monoclinic ordered Sc₀.₅In₀.₅N (C2/m) was studied in PBEsol, where its E_f equals -0.93 eV/atom.
Within MACE-MPA-0 (machine-learned potential), trigonal CrTiS₂ (P3̄m1) is found to have an E_f of -0.96 eV/atom.
monoclinic WTa₂CN₂ (Pm) was studied in PBEsol, where its E_f equals -0.77 eV/atom.
Within PBE, hexagonal Ga₄TiCa (P6/mmm) (remark: doubtful: it includes the strain energy of another functional's geometry) is found to have an E_f of -0.31 eV/atom.
Within PBEsol, orthorhombic Al₄CoIr (Cmmm) is found to have an E_f of -0.51 eV/atom.
anti-NiAs-type niobium mononitride was studied in LDA (remark: doubtful: it includes the strain energy of another functional's geometry), where its E_f equals -1.57 eV/atom. Measurements on NbN (ε, hexagonal, P63/mmc) find a formation enthalpy of -236.6 kJ/mol, or -1.226 eV/atom.
Within PBEsol, tetragonal Zn₂BaP₂ (I4/mmm) is found to have an E_f of -0.68 eV/atom.
Within r2SCAN, orthorhombic ordered PbGeSe₀.₅Te₁.₅ (Pmmm) is found to have an E_f of -0.22 eV/atom.
Within PBE+D3(BJ), tetragonal nickel monosulfide (P4/nmm) is found to have an E_f of -0.36 eV/atom. In the lab, NiS (millerite, R3m) shows a formation enthalpy of -84.89 kJ/mol, or -0.43993 eV/atom (298.15 K).
Within PET-OMat-S (machine-learned potential), trigonal Pb₃SeTe₂ (P3m1) (remark: doubtful: it relaxed to a cell whose proportions differ from the given one's by over 8%) is found to have an E_f of -0.31 eV/atom.
rhombohedral MgPbSe₂ (R3̄m) was studied in SevenNet-0 (machine-learned potential), where its E_f equals -0.88 eV/atom.
hexagonal Ru₃W (P6₃/mmc) was studied in rSCAN, where its E_f equals -0.05 eV/atom.
tetragonal Nb₂Cr₂C₃ (I4/mmm) was studied in PET-OMat-S (machine-learned potential), where its E_f equals -0.09 eV/atom.
Within PBE+U, orthorhombic CrCaNa₂F₇ (Ima2) is found to have an E_f of -3.36 eV/atom.
Within WC, rhombohedral LaNaSeTe (R3m) (remark: doubtful: it includes the strain energy of another functional's geometry) is found to have an E_f of -1.54 eV/atom.
MgZnW2O8 (P2) was studied in PBE (remark: doubtful: it includes the strain energy of another functional's geometry), where its E_f equals -2.20 eV/atom.
Within PBEsol, monoclinic ordered Ga₀.₈₇₅Al₀.₁₂₅P₀.₃₇₅As₀.₆₂₅ (Pm) is found to have an E_f of -0.36 eV/atom.
klockmannite CuSe (P63/mmc) was studied in PET-OMAD-S (machine-learned potential) (remark: doubtful: it includes the strain energy of another functional's geometry), where its E_f equals -0.10 eV/atom. Experiment gives CuSe (P63/mmc) a formation enthalpy of -39.5 kJ/mol (α, 298.15 K, direct synthesis calorimetry).
Within AM05, cadmium thiogallate (CdGa₂S₄) is found to have an E_f of -0.65 eV/atom.
trigonal MgBaLi₂P₂O₈ (P3̄m1) was studied in PBEsol, where its E_f equals -2.66 eV/atom.
orthorhombic Cu₂AgNi₃Ge₂ (Pmm2) was studied in PET-OMat-S (machine-learned potential), where its E_f equals -0.03 eV/atom.
Within PBEsol, trigonal ordered CuAl₀.₅Ga₀.₅O₂ (P312) is found to have an E_f of -1.78 eV/atom.
triclinic SrGe₂O₅ (P1̄) was studied in r2SCAN, where its E_f equals -2.29 eV/atom.
Within LDA, La2FeCoSi2 (P-4m2) (remark: doubtful: it includes the strain energy of another functional's geometry) is found to have an E_f of -0.71 eV/atom.
Within r2SCAN, cubic ZrPbSr₂O₆ (Fm3̄m) is found to have an E_f of -2.74 eV/atom.
tetragonal AuCs₂PCl₆ (P4/mmm) was studied in PET-MAD-S 1.6 (machine-learned potential), where its E_f equals -1.22 eV/atom.
hexagonal tin carbide (P6₃mc) was studied in r2SCAN, where its E_f equals 0.69 eV/atom.
monoclinic ordered GeS₀.₁₂₅Se₀.₆₂₅Te₀.₂₅ (Pm) was studied in LDA (remark: doubtful: it includes the strain energy of another functional's geometry), where its E_f equals -0.16 eV/atom.
Within MACE-MPA-0 (machine-learned potential), Ge5Si9 (R3m) is found to have an E_f of 0.01 eV/atom.
tetragonal Mg₂Li₂CS (P4mm) was studied in WC, where its E_f equals -0.31 eV/atom.
trigonal SnSSe (P3m1) was studied in LDA, where its E_f equals -0.46 eV/atom.
Within vdW-DF-cx, tetragonal FePb₂Tl₂O₆ (I4/mmm) (remark: doubtful: it includes the strain energy of another functional's geometry) is found to have an E_f of -1.13 eV/atom.